First-principles data

With transition-state theory on RPBE with r2SCAN+rVV10's prefactor, we obtain for a single Ge adatom on the Ag(100) surface (remark: the same calculation in r2SCAN+rVV10 missed its lab check on barriers) an adatom hop rate per path along the easy diffusion direction at 25 °C of 19 s⁻¹, an adatom hop rate per path along the easy diffusion direction at 100 °C of 3500 s⁻¹, an adatom hop rate per path along the easy diffusion direction at 250 °C of 1.3e+06 s⁻¹ and an adatom hop rate per path along the easy diffusion direction at 400 °C of 3.4e+07 s⁻¹.
Calculations on an O atom (bonded to 1 In, 1 Ga and 1 Zn; 2.54 Å from the defect) at interstitial H (charge -1; as a hydroxyl; nearest metals Zn at 2.3 Å, Zn at 2.5 Å, Ga at 2.6 Å, Ga at 2.6 Å and Zn at 2.7 Å) in amorphous multicomponent oxide with In, Ga and Zn cations in a mole ratio of 1:3:6 with r2SCAN (remark: not checked against measurements; a learned potential made the glass; it may ionize in a larger cell; metals trap two of the electrons, and in HSE06 such forms are almost never as stable as charge +1; without the cell's charged background, about 0.2 eV higher per unit of positive charge; with the core hole its sign may differ) yield an initial-state O 1s core-level binding energy shift relative to the O average in the defect-free film of -0.10 eV and an O 1s binding energy shift without final-state effects, relative to the same atom in the absence of the defect of -0.01 eV.